formula, symmetry, case, method, result
FePt2Ni4, No. 166, -, DFT (PBE), density of states within about 0.2 eV of the Fermi level 1.362 states/eV per atom; spin polarisation near the Fermi level -71.54 %; largest spin moment on one atom 2.906 μB
CrNbS4, No. 65, [001] axis strained uniaxially by -1%, DFT (PBEsol), "density of states within about 0.2 eV of the Fermi level 0.522 states/eV per atom; spin polarisation near the Fermi level 20.86 %; largest spin moment on one atom 2.068 μB; energy relative to the unstrained cell 0.801 meV/atom; uniaxial stress, positive in tension -1.185 GPa"